Computed values

| formula | symmetry | theory | remark | highest zone-center phonon frequency [cm-1] |
|---|---|---|---|---|
| intermetallic FeCo₂Ni | I4̄m2, no. 119 | DFT (PBEsol) | without LO-TO splitting | 289 |
| copper cadmium aluminum oxide CuCdAlO₃ | Cm, no. 8 | SevenNet-l3i5 (machine-learned potential) | without LO-TO splitting | 710 |
| intermetallic Hf₆CuGa₂ | P6̄2m, no. 189 | PET-OMat-S (machine-learned potential) | without LO-TO splitting | 201 |
| intermetallic MnCr₃Ga₄ | P4/mmm, no. 123 | DFT (PBEsol) | without LO-TO splitting | 254 |
| ordered Mg₀.₅Zn₀.₅S₀.₇₅Se₀.₂₅ | P3m1, no. 156 | DFT (PBEsol) | without LO-TO splitting | 383 |
| HfSnGe₂O₈ | C2/m, no. 12 | MACE-MPA-0 (machine-learned potential) | without LO-TO splitting | 760 |
| ordered Cs₁.₅K₁.₅Bi | P3m1, no. 156 | PET-OMAD-S (machine-learned potential) | without LO-TO splitting | 109 |
| lead tin telluride PbSn₂Te₃ | P3̄m1, no. 164 | DFT (PBEsol) | without LO-TO splitting | 132 |